First-principles data

In-Ga-Zn oxide (amorphous, 1:4:1 metal atomic ratio), Ga atom (bonded to 5 O; 3.92 Å from the defect) at interstitial H (charge -1; as a hydroxyl; nearest metals Ga at 2.5 Å, Zn at 2.7 Å, In at 2.7 Å, Ga at 3.0 Å and In at 3.0 Å) | LAK on r²SCAN geometries (remark: such values missed their lab check; a learned potential made the glass; it may ionize in a larger cell; metals trap two of the electrons, and in HSE06 such forms are almost never as stable as charge +1; includes a lasting rearrangement of the glass) | quadrupole coupling C_Q of ⁷¹Ga -19.0 MHz